## HfZr3O [R-3m]
DFT-HSE06 results
density of states within about 0.4 eV of the Fermi level: 0.579 states/eV per atom

## Y2SSeH2 [#164]
PET-OMAD-S (machine-learned potential) results
bulk modulus: 87 GPa

## CdZn2Se2Te [#8]
DFT-PBEsol results
computed widest gap near the Fermi level: 0.769 eV
computed gap between filled and empty levels: 0.769 eV

## H3CdSI3 [#1], freestanding sheet, 4 layers
r²SCAN+D3(BJ) results
cleavage energy: 0.2 J/m²

## ScAlO3 perovskite [Pnma], (100) surface, 10.4 Å film
DFT-HSE06 results
ionization energy: 7.5 eV

## V5Sb4 [#87]
DFT-PBEsol results
volume: 18 Å³ per atom

## Ta6WC7 [#12]
DFT-HSE06 results
density of states within about 0.4 eV of the Fermi level: 0.291 states/eV per atom

## tin sesquiselenide [#166], freestanding sheet, 1 layer
PBEsol+D3(BJ) results
density of states within about 0.2 eV of the Fermi level: 0.397 states/eV per atom

## Mg5Rh4Ga2 [P-1], (001) surface, 7.5 Å film
optB86b-vdW results
remark: doubtful: it includes the strain energy of another functional's geometry
surface energy: 1.8 J/m²

## ordered Cu4Sn0.5Ge0.5 [#89]
DFT-HSE06 results
remark: doubtful: the cell and its end members may not have kept one structure
energy of mixing from Cu4Ge and Cu4Sn in the P4/nbm structure: 17.34 meV/atom

## Ba2CrNbO6 [#225], neutral Ba vacancy (V_{Ba}), 40-atom cell
DFT-PBEsol results
remark: not the ground state
net spin moment of the cell: 10 μB
largest spin moment on one atom: 2.066 μB

## K2IrO4 [#12], neutral Ir vacancy (V_{Ir}), 28-atom cell
OFR2 results
remark: doubtful: differences from other cells or methods may come from unequal k-meshes, smearings or other settings
largest spin moment on one atom: 0.773 μB

## Ta2Nb [#164], (10-10) surface, 16.1 Å film
DFT-HSE06 results
density of states within about 0.2 eV of the Fermi level: 0.978 states/eV per atom

## α-zirconium diiodide [#11], freestanding sheet, 2 layers
HSE06+D3 results
cleavage energy: 0.2 J/m²

## scheelite-type scandium vanadate [#88], (001) surface, 13.2 Å film
DFT-HSE06 results
ionization energy: 8.9 eV

## RhCo [I41/amd], (100) surface, 5.4 Å film
DFT-r2SCAN results
magnetic moment: 1.6 μB per atom

## Ta3Mo4 [#139]
PET-MAD-S 1.6 (machine-learned potential) results
elastic constant C44: 77.19 GPa
Poisson's ratio (Hill average): 0.298
longitudinal speed of sound in a polycrystal: 4.787 km/s
transverse speed of sound in a polycrystal: 2.570 km/s
elastic Debye temperature: 334.6 K

## CaPtIn5 [#123], substitutional Ag on the In site (Ag_{In}) (11-fold site), 1 in 20
DFT-PBEsol results
density of states within about 0.4 eV of the Fermi level: 0.334 states/eV per atom

## Zr4NiGa [P4/mcc]
HSE12s results
volume: 19 Å³ per atom

## La2YNi [#99], (110) surface, 7.4 Å film
DFT-PBEsol results
surface energy: 0.9 J/m²

## ScCo4Al8 [#139], neutral Co-on-Al antisite (Co_{Al}) (next to 6 Al and 4 Co), 26-atom cell, from the pure elements
DFT (LDA) results
remark: doubtful: it includes the strain energy of another functional's geometry
formation energy: 0.7 eV

## SrSnF6 [Fm-3m], (001) surface, 4.4 Å film
DFT-HSE06 results
electron affinity: 2.6 eV

## Hf5ZrCoIn2 [#38]
BEEF-vdW results
formation energy: -0.2 eV per atom

## Ag3AuS2 [Ibam], (010) surface, 12.7 Å film
DFT-r2SCAN results
ionization energy: 5.1 eV

## BaCa2Mg2Sn2 [#166], substitutional Pb on the Mg site (Pb_{Mg}), 1 in 8
DFT (LDA) results
remark: doubtful: it includes the strain energy of another functional's geometry
substitution energy: 0.3 eV

## SrNi2V2O8 [#148], substitutional F on the O site (F_{O}) (4-fold site), 1 in 32
DFT-HSE06 results
remark: doubtful
computed widest gap near the Fermi level: 2.354 eV
computed gap between filled and empty levels: 2.354 eV
net spin moment of the cell: 1 μB
largest spin moment on one atom: 1.698 μB

## Na5Co2S4Br [#107], neutral Co vacancy (V_{Co}), 36-atom cell
DFT-HSE06 results
computed widest gap near the Fermi level: 2.256 eV
computed gap between filled and empty levels: 0.558 eV
net spin moment of the cell: 1 μB
largest spin moment on one atom: 2.390 μB

## Mg4SnS3Te2 [#8]
DFT-HSE06 results
onset of strong absorption (10 per μm): 2.423 eV
reflectance at 589 nm: 30.30 %
refractive index at 589 nm: 3.449
extinction coefficient at 589 nm: 0.009
refractive index at 193 nm: 2.217
extinction coefficient at 193 nm: 2.161

## LiAgGa2S4 [#82], substitutional Zn on the Ag site (Zn_{Ag}), 1 in 4
SOGGA results
remark: doubtful: it includes the strain energy of another functional's geometry
substitution energy: 0.6 eV

## BaZrNb2O8 [#164]
MACE-MPA-0 (machine-learned potential) results
elastic constant C44: 16.56 GPa
Poisson's ratio (Hill average): 0.366
longitudinal speed of sound in a polycrystal: 4.746 km/s
transverse speed of sound in a polycrystal: 2.184 km/s
elastic Debye temperature: 274.5 K

## Ag2HgSiS4 [#121], substitutional Sb on the Hg site (Sb_{Hg}), 1 in 4
DFT-PBEsol results
remark: doubtful
net spin moment of the cell: 0.490 μB
largest spin moment on one atom: 0.143 μB

## AuGaTe2 [#72], freestanding sheet, 1 layer
r²SCAN+D3(BJ) results
formation energy: -0.1 eV per atom